Computed values

SnIrRuMg (space group F-43m, #216)
functional: HSE06
formation energy per atom: -0.45 eV atom⁻¹

Sn₈AuAg (space group C222, #21), (100)-plane biaxial strain: +2%
functional: PBEsol
remark: without LO-TO splitting
ω_max(Γ): 140 cm-1

Cu₅Cr (space group P4/mmm, #123)
functional: MS-B86bl
remark: not the ground state; doubtful: it includes the strain energy of another functional's geometry
formation energy per atom: 0.15 eV atom⁻¹

In₃Pd₂ (space group P-3m1, #164), (0001)-plane biaxial strain: -0.8%
functional: HSE06
atomic volume: 19.8 Å3/atom